GLLB-SC predicts that ordered Sn0.1Si0.4Ge0.5 in Cm, no. 8 (under uniaxial strain of +3% in the [001] direction) has a calculated direct band gap of 0.628 eV.